First-principles data

r²SCAN+rVV10 run on Li/Sc co-substituted ZnO in the layered hexagonal phase, kept flat, with cation-site fractions of 4.17% and 4.17%, respectively, zero pressure, one Zn44Li2Sc2O48 SQS (remark: not checked against measurements) finished: energy relative to the wurtzite phase = 79.9 meV per formula unit
r²SCAN run on a-InGaZnO (In:Ga:Zn = 2:1:1), O atom (bonded to 1 In, 1 Ga and 1 Zn; to 1 In, 2 Ga and 1 Zn without the defect; 2.37 Å from the defect) at an O vacancy (charge 0; the missing O was bonded to 1 In and 2 Ga; nearest metals Ga at 1.1 Å, Ga at 1.7 Å, In at 2.6 Å, In at 3.0 Å and Zn at 3.3 Å) (remark: such values missed their lab check; a learned potential made the glass) finished: quadrupole coupling C_Q of ¹⁷O = 2.92 MHz, field-gradient asymmetry η = 0.33